Compound, Symmetry, Theory, Conduction-band effective mass [m₀]
C₁₆H₁₈Cl₂N₂O₁₀Pd, P-1, r2SCAN+rVV10, 4.40